Relaxed structures from a DFT study of the gas-phase protolysis RuH(O)F3 + H2 → RuH2(O)F2 + HF

They can include metastable forms and fragments. Learned potentials proposed many of the starting structures.

The products' complex (3 F, 3 H, 1 O and 1 Ru atoms, singlet), relaxed in ωB97X-D3(BJ):
8
pbc="F F F"
Ru 0.306 -0.097 -0.831
F 1.55 1.254 -1.139
F 0.973 0.04 0.943
F -1.164 -0.47 2.29
H -0.66 0.907 -1.554
O 0.346 -1.487 -1.612
H -1.074 0.136 -0.118
H -0.278 -0.282 2.02
